the product complex of the gas-phase ligand exchange TaI5 + AlCl3 → TaClI4 + AlCl2I, singlet | PW6B95-D3(BJ)//ωB97X-D3(BJ) (remark: not checked against measurements) | enthalpy at 298 K with respect to the infinitely separated reactants -105.4 kJ/mol
oxygen vacancy defect in an amorphous Al<sub>2</sub>O<sub>3</sub> capacitor with top and bottom Pt(111) electrodes, 7.5 Å from the electrode's outer plane at interface 1, in the amorphous Al2O3, at a site bonded to 3 Al, 9.9×10¹³ per cm² | HSE06 hybrid DFT (remark: one site in one model; includes another atom's leaving its site; run without spin) | charge state at the electrode Fermi level 2 e | electron transfer to the electrode from the defect (QTAIM/Bader), number of electrons 1.12 | shortest distance across the vacancy, Al-Al 3.29 Å
gas-phase ion-pair formation e⁻ + 1-C6H12 → nPr⁺ (rearranged) + allyl⁻ + e⁻, parent molecule: 1-hexene, allyl: allyl radical | B2GP-PLYP-D3(BJ)//ωB97X-D3(BJ) (remark: not checked against measurements) | 0 K thermochemical threshold energy 9.78 eV
bare Au(111), ordered monolayer of the thiol C10H5F17S (R-SH → RS* + ½ H2, R = 1H,1H,2H,2H-perfluorodecyl), 2.75 molecules per nm², 1 per cell | optB88-vdW on rev-vdW-DF2 geometries (remark: not checked against measurements; without the metal adatoms that real thiolates bind; without the herringbone reconstruction) | SAM formation energy per molecule vs the unfunctionalized surface and gas-phase precursor (negative if exothermic) -1.70 eV
hydrogen-terminated Si<sub>0.5</sub>Ge<sub>0.5</sub>(100) (2×1 reconstruction, one hydrogen atom at each end of every dimer), band of the bend of SiH bonded to two Ge and Si (2 modes per cell) at the reacting site after the step Si-H* + Hf(NMe2)4 → Si-Hf(NMe2)3* + HNMe2, 1.2 nm² cell | DFT (PBEsol) (remark: one random arrangement of the alloy; the product may have lower forms) | intensity-weighted ⟨ν̃_harm⟩ 588 cm-1
Ir (iridium) (space group Fm-3m), interstitial N paired with Ti substituting for Ir, 108-site supercell, 1.87 Å apart, sharing no host neighbours, N beside 3 Ir | RPBE on rescaled r2SCAN geometries (remark: not checked against measurements) | E<sub>bind</sub> (> 0 attractive, < 0 repulsive) 0.317 eV
InGaZnO<sub>4</sub> (IGZO) (space group P2/m), H<sub>i</sub> center, Ga and Zn ordered in rows, charge +1, C1 but nearly Cs symmetry, local vibrational mode: the 3rd highest of 3, a bend or wag of H across its bond to O | RPBE at r2SCAN's lattice (remark: may lie within the host's longitudinal optical band) | harmonic vibrational frequency 702 cm-1
SiO<sub>2</sub> on the (0001) and (000-1) surfaces of 4H-SiC, added C atom (bonded to 2 C at 1.47 to 1.49 Å and 2 Si at 1.95 to 2.01 Å; 2.2 Å into the 4H-SiC from the interface at the C face (000-1) of 4H-SiC) at interstitial C (charge -1; spin moment 1 μB; 2.2 Å into the 4H-SiC from the interface at the C face (000-1) of 4H-SiC) in a stack | HSE06 hybrid DFT (remark: one small model of the interface) | C IAO charge (ground state) -0.49 e
ion-pair production in the gas phase (e + SnCl<sub>3</sub>(NH<sub>2</sub>) → SnCl<sub>2</sub>(NH<sub>2</sub>)⁺ + Cl⁻ + e) | ωB97M-V//ωB97X-D3(BJ) (remark: not checked against measurements) | 0 K thermochemical threshold energy 8.02 eV
Zn(dmap) adsorbed on Ni(111), dmap: 1-dimethylamino-2-propoxide | rev-vdW-DF2 | q<sub>ads</sub> (Bader) -0.04 e | adsorption-induced work function shift Δφ for a surface area of 0.85 nm² per adsorbate -2.46 eV | wavenumber of the stiffest harmonic adsorbate mode 3040 cm-1
bare TiN(100), F atom (bonded to Ti of the surface; one of 2 alike) of reacted F2 (split into 2 × F (on Ti)), coverage 0.86 per nm² | RPBE ΔSCF on r2SCAN+rVV10 geometries (remark: not checked against measurements; other products may be lower) | ΔE<sub>B</sub>(F 1s) vs. F bonded to F in F<sub>2</sub>(g), Φ of the adsorbate-free surface added -10.23 eV
polar o-Hf<sub>0.5</sub>Zr<sub>0.5</sub>O<sub>2</sub> with 6.25% of the cations replaced by Al and 1.56% of the O sites left vacant as compensation, (111) film at +2% biaxial strain, one quasi-random Hf15Zr15Al2O63 cell | r2SCAN meta-GGA (remark: not checked against measurements) | mean static k value at fixed strain 26.6 | out-of-plane static relative permittivity of the film, strain-clamped 27.4 | average high-frequency dielectric constant ε<sub>∞</sub> 4.73 | static dielectric constant for E ∥ a (long axis), clamped cell 21.0 | clamped static relative permittivity along b 28.1 | low-frequency dielectric constant along [001], the polar axis, at constant strain 30.7
amorphous SiO2 with 4.1 OH per nm², carrying the product of O-H* + Mo(PhEt)2 → O-Mo(PhEt)(PhEt·H)*, reaction Mo(PhEt)(PhEt·H)* + H2 → MoH(PhEt)* + PhEt·H2, 1.45 nm² cell | rev-vdW-DF2//r2SCAN+rVV10 (remark: not checked against measurements; a lower path may exist; one patch of a glass that a learned potential made; the precursor's own reaction is doubtful; the slab has a lower form) | E<sub>a</sub> from the adsorbed state 0.88 eV | transition-state energy relative to the separated reactants 0.81 eV
O vacancy occupied by a single H atom in amorphous In-Ga-Zn-O (In:Ga:Zn = 4:1:1), mean over sites | HISS + transition-state theory with r2SCAN prefactors (remark: a learned potential made the glass; not checked against measurements; in r2SCAN it would probably ionise first at some sites) | log10 of the hop rate (s⁻¹) for the lowest-barrier jump of metal-bound H to form a hydroxyl, charge state +1, 100 °C -5.3 | log10 of the hop rate (s⁻¹) for the lowest-barrier jump of metal-bound H to form a hydroxyl, charge state +1, 250 °C -0.1 | log10 of the hop rate (s⁻¹) for the lowest-barrier jump of metal-bound H to form a hydroxyl, charge state +1, 400 °C 2.9
dissociation of CH<sub>3</sub>C(CH)CH<sub>3</sub>* into CH<sub>3</sub>C(CH)CH<sub>2</sub>* and H* on Si-terminated hexagonal MoSi<sub>2</sub>(10-11) | rev-vdW-DF2 (remark: not checked against measurements) | surface reaction energy ΔE, each adsorbate in its own cell -0.33 eV
amorphous form of Ga<sub>2</sub>O<sub>3</sub>, Ga atom (bonded to 4 O; 3.94 Å from the defect) at an O vacancy holding one H (charge +1; as H on metal; the missing O was bonded to 3 Ga; nearest metals Ga at 1.8 Å, Ga at 2.0 Å, Ga at 2.9 Å, Ga at 3.0 Å and Ga at 3.4 Å) | r2SCAN meta-GGA (remark: not checked against measurements; a learned potential made the glass; without the cell's charged background, about 0.2 eV higher per unit of positive charge; with the core hole its sign may differ) | initial-state Ga 1s core-level binding energy shift relative to the Ga average in the defect-free film 0.30 eV | initial-state contribution to the Ga 1s binding energy shift, referenced to the same atom with no defect present 0.02 eV
a-InGaZnO (In:Ga:Zn = 1:2:1), O atom (neighbours Ga at 1.83 Å (which has 3 O), Zn at 1.88 Å (4 O), In at 2.08 Å (5 O); 3.28 Å from the defect) at an O vacancy (charge +1; the missing O was bonded to 2 Ga and 1 Zn; nearest metals Zn at 1.8 Å, Ga at 1.9 Å, Ga at 2.3 Å, Ga at 2.9 Å and Ga at 3.6 Å) | LAK on r2SCAN geometries (remark: a learned potential made the glass; this form is never the stable one in HSE06) | s contribution to the local spin moment in the PAW sphere 0.007 electrons | p-orbital spin population in the atom's PAW sphere 0.047 electrons
hydroxylated anatase TiO2(001), with 4.7 terminal OH per nm², etch step HBr(g) → Br (on 1 Ti) + H (on 1 O) (HBr splitting its H-Br bond, starting over Ti and O), 1.28 nm² cell | rev-vdW-DF2//r2SCAN+rVV10 (remark: not checked against measurements) | intrinsic activation energy (relative to the adsorbed reactant) 0.18 eV | transition-state energy relative to the separated reactants -0.05 eV | backward reaction barrier 0.32 eV | highest overall barrier between any state and a later state on the energy profile 0.18 eV
AlBr3 adsorbed on Al-terminated γ-TiAl(110) | detailed balance with unit sticking on optB88-vdW//rev-vdW-DF2 (remark: the same calculation in rev-vdW-DF2 missed its lab check on binding energies) | log10 of the rate constant for desorption in s⁻¹ at 200 °C -4.8 | log10 of the rate constant for desorption in s⁻¹ at 300 °C -1.1 | log10 of the rate constant for desorption in s⁻¹ at 400 °C 1.4
surface reaction SiHF* → SiF* + H* on the Si-terminated PtSi(011) surface (axes b < a < c) | harmonic transition-state theory on r2SCAN+rVV10//rev-vdW-DF2 (remark: the same calculation in rev-vdW-DF2 missed its lab check on barriers; the barrier may be too low, as DFT didn't follow the whole path) | log10 k<sub>fwd</sub> (s⁻¹) at 200 °C 8.6 | log10 k<sub>fwd</sub> (s⁻¹) at 300 °C 9.4 | log10 k<sub>fwd</sub> (s⁻¹) at 400 °C 10.0 | log₁₀(k_−1/s⁻¹), reverse step, per site with θ = 1 for each reacting adsorbate, T = 300 °C 4.7
isolated neutral Ag–Os atom pair, lowest electronic state found, positive if the Os end is positive | scalar-relativistic r2SCAN | electric dipole moment μ(r = 0.9 Å) 0.92 D | electric dipole moment μ(r = 1 Å) 1.03 D | electric dipole moment μ(r = 1.1 Å) 1.10 D | electric dipole moment μ(r = 1.2 Å) 1.36 D | electric dipole moment μ(r = 1.3 Å) 1.26 D | electric dipole moment μ(r = 1.4 Å) 0.65 D
bare α-Al2O3(0001), F atom (bonded to Al of the surface; F-surface Al 1.66 Å) of reacted MoF6 (split into F4Mo (on Al and O) and 2 × F (on Al)), coverage 0.73 per nm² | r2SCAN ΔSCF on r2SCAN+rVV10 geometries (remark: not checked against measurements; other products may be lower) | F 1s core-level shift with respect to Mo-bound F in gaseous MoF<sub>6</sub> -4.25 eV | initial-state F 1s chemical shift referenced to Mo-bonded F in the free MoF<sub>6</sub> molecule -4.52 eV | F 1s final-state shift (screening part only) vs. Mo-bonded F in MoF<sub>6</sub>(g) 0.27 eV
amorphous Si<sub>3</sub>N<sub>4</sub> network, reaction Si-N + H2S → Si-SH + H-N of one molecule with one Si-N bond, at one 1.74 Å bond picked as typical, with the attacked Si bonded to 4 N, and the leaving N to 3 Si at angles of 109° and 130° to the bond, at the transition state | r2SCAN+rVV10 (remark: a learned potential made the glass; other bonds change too; the attacked bond doesn't fully break) | imaginary frequency (rest of the glass fixed) 739 cm-1 | Si(attacked)–N(leaving) distance 1.85 Å | separation between the Si under attack and the incoming molecule's S 2.45 Å | distance between the attacking molecule's sulfur and the transferring hydrogen 1.42 Å | separation between the departing nitrogen and the hydrogen being transferred 1.44 Å
gas-phase dissociation AlMe2(dmp) → AlMe2 + dmp, dmp: 3-dimethylaminopropyl | ωB97M-V//ωB97X-D3(BJ) (remark: not checked against measurements) | 0 K bond dissociation energy 4.49 eV
polar orthorhombic (Pca21) Hf0.5Zr0.5O2 with La on 6.25% of the cation sites, Ti on 3.12% of the cation sites and compensating vacancies on 1.56% of the O sites, stress-free, one quasi-random Zr15Hf14La2TiO63 cell, lowest unconstrained path found for polarization reversal in 32 formula units | DFT (PBEsol) (remark: not checked against measurements) | transition-state energy for polarization switching, relative to the initial polar state 19.4 meV per formula unit
*W(C<sub>2</sub>H<sub>4</sub>)Br → *W(C<sub>2</sub>H<sub>4</sub>) + *Br over W(110) | harmonic transition-state theory on RPBE//rev-vdW-DF2 | log10 k<sub>fwd</sub> (s⁻¹) at 200 °C 6.2 | log10 k<sub>fwd</sub> (s⁻¹) at 300 °C 7.3 | log10 k<sub>fwd</sub> (s⁻¹) at 400 °C 8.1 | log₁₀(k_−1/s⁻¹), reverse step, per site with θ = 1 for each reacting adsorbate, T = 300 °C 11.1
an isolated pair of neutral Na and Zr atoms, lowest electronic state found, relative to the separate atoms | scalar-relativistic CCSD(T) (remark: not checked against measurements) | interatomic potential energy U(r) at r = 0.3 Å 3397.2 eV | interatomic potential energy U(r) at r = 0.35 Å 2318.6 eV | interatomic potential energy U(r) at r = 0.4 Å 1651.3 eV | interatomic potential energy U(r) at r = 0.45 Å 1216.6 eV | interatomic potential energy U(r) at r = 0.5 Å 912.0 eV | interatomic potential energy U(r) at r = 0.6 Å 512.4 eV
a-In-Zn-O (cation ratio In:Zn = 1:3), O atom (bonded to 1 In and 3 Zn; 2.74 Å from the defect) at interstitial H (charge +1; as a hydroxyl; nearest metals Zn at 2.5 Å, Zn at 2.5 Å, Zn at 2.6 Å, Zn at 2.6 Å and Zn at 2.6 Å) | LAK on r2SCAN geometries (remark: such values missed their lab check; a learned potential made the glass; includes a lasting rearrangement of the glass) | C_Q (e²qQ/h) of ¹⁷O -2.84 MHz
4H-SiC:In (P63mc, [In] = 3.0×10²¹ cm⁻³, 6.25% of C sites), periodic array of neutral dopants, site beside 4 Si (hexagonal), at the undoped r2SCAN lattice, site symmetry 3m, no spin-orbit coupling | LAK on r2SCAN geometries (remark: not checked against measurements; another form is close in energy, and other methods may prefer it) | theoretical mean energy of the minority-spin In p level in the gap (above the valence band edge) 2.14 eV | theoretical bottom of the minority-spin In p level in the gap (above the valence band edge) 1.46 eV | theoretical top of the minority-spin In p level in the gap (above the valence band edge) 2.81 eV | filling of the minority-spin In p level in the gap 77 % | share on In of the minority-spin In p level in the gap 33 %
hydroxylated hexagonal-phase La<sub>2</sub>O<sub>3</sub> (0001) (OH coverage = 10.0 nm⁻²), reaction O-H* + AlMe2Cl → O-AlMeCl* + CH4 (first ligand exchange), 1.20 nm² cell | ωB97M-V//r2SCAN+rVV10 (remark: r2SCAN+rVV10 missed its lab check on barriers; a higher saddle may lie on the way; a lower path may exist) | activation barrier from the adsorbed state 1.03 eV | transition-state energy relative to the separated reactants -1.76 eV | reverse barrier from the adsorbed products 2.12 eV
amorphous Ga-Zn oxide (Ga:Zn = 5:1), Ga atom (bonded to 4 O and 1 H; to 4 O without the defect; 2.04 Å from the defect) at interstitial H (charge -1; as H on metal; nearest metals Ga at 1.5 Å, Ga at 2.0 Å, Ga at 3.2 Å, Zn at 3.3 Å and Ga at 3.6 Å) | LAK on r2SCAN geometries (remark: such values missed their lab check; a learned potential made the glass; usually not the lowest form at this charge; includes a lasting rearrangement of the glass) | ⁷¹Ga quadrupole coupling constant (C_Q) -19.7 MHz
gas-phase dissociation Ni(C2Me2)(CO)3⁺ → Ni(CO)3 + MeC≡CMe⁺, C2Me2: 2-butyne | ωB97M-V//ωB97X-D3(BJ) (remark: not checked against measurements; the double hybrid and the other functionals disagree) | dissociation energy at 0 K 3.09 eV